First-principles data

| Compound | Symmetry | System | Theory | Result |
|---|---|---|---|---|
| K3TaSb2O9 | P-3m1 | - | MACE-MPA-0+D3(BJ) (machine-learned potential) | G_VRH 111.4 GPa; modulus of elasticity (Hill average) 270.6 GPa; single-crystal elastic constant C11 302.2 GPa; single-crystal elastic constant C12 79.67 GPa; single-crystal elastic constant C13 93.35 GPa; single-crystal elastic constant C33 285.1 GPa |
| ScIn3Al2N6 | Cm | - | PET-OMAD-S (machine-learned potential) | G_VRH 60.95 GPa; modulus of elasticity (Hill average) 161.1 GPa |
| TiMoN2 | P-6m2 | - | PET-MAD-S 1.6 (machine-learned potential) | G_VRH 116.9 GPa; modulus of elasticity (Hill average) 311.0 GPa; single-crystal elastic constant C11 413.1 GPa; single-crystal elastic constant C12 203.4 GPa; single-crystal elastic constant C13 280.1 GPa; single-crystal elastic constant C33 402.7 GPa |
| NiPd | Pm-3m | P = 1.5 GPa | SevenNet-0 (machine-learned potential) | G_VRH 46.55 GPa; modulus of elasticity (Hill average) 129.6 GPa; single-crystal elastic constant C11 221.4 GPa; single-crystal elastic constant C12 189.2 GPa; single-crystal elastic constant C44 91.46 GPa; Poisson's ratio (Hill) 0.392 |
| Mn5NiSnGe | Amm2 | - | MACE-MPA-0 (machine-learned potential) | G_VRH 52.59 GPa; modulus of elasticity (Hill average) 128.6 GPa; Poisson's ratio (Hill) 0.222; polycrystalline longitudinal elastic wave velocity vl 4.245 km/s; polycrystalline shear wave velocity 2.537 km/s; θD^el 352.5 K |
| WMo2N3 | C2/m | - | SevenNet-0 (machine-learned potential) | G_VRH 134.9 GPa; modulus of elasticity (Hill average) 360.2 GPa |
| ordered In0.75Sc0.25N | R3m | - | CHGNet 0.3.0 (machine-learned potential) | G_VRH 24.36 GPa; modulus of elasticity (Hill average) 67.90 GPa; single-crystal elastic constant C11 150.9 GPa; single-crystal elastic constant C12 93.56 GPa; single-crystal elastic constant C13 79.66 GPa; single-crystal elastic constant C33 149.1 GPa |
| Ni8GeSi7 | Pm | - | MACE-MPA-0 (machine-learned potential) | G_VRH 72.30 GPa; modulus of elasticity (Hill average) 188.7 GPa |
| Cs2AgCuO2 | C2/m | - | MACE-MPA-0 (machine-learned potential) | G_VRH 5.45 GPa; modulus of elasticity (Hill average) 14.85 GPa; Poisson's ratio (Hill) 0.362; polycrystalline longitudinal elastic wave velocity vl 2.370 km/s; polycrystalline shear wave velocity 1.102 km/s; θD^el 120.3 K |
| ZnCdSeTe | P3m1 | - | DFT (PBEsol) | G_VRH 18.69 GPa; modulus of elasticity (Hill average) 49.98 GPa; single-crystal elastic constant C11 77.68 GPa; single-crystal elastic constant C12 40.32 GPa; single-crystal elastic constant C13 32.81 GPa |
| CsCl-type SiRu | - | - | DFT (PBEsol) | G_VRH 121.0 GPa; modulus of elasticity (Hill average) 316.9 GPa; single-crystal elastic constant C11 536.3 GPa; single-crystal elastic constant C12 147.5 GPa; single-crystal elastic constant C44 87.25 GPa; Poisson's ratio (Hill) 0.309 |
| zinc-blende aluminum phosphide | - | - | DFT (PBE) | G_VRH 47.19 GPa; modulus of elasticity (Hill average) 118.9 GPa; single-crystal elastic constant C11 125.6 GPa; single-crystal elastic constant C12 60.89 GPa; single-crystal elastic constant C44 60.77 GPa |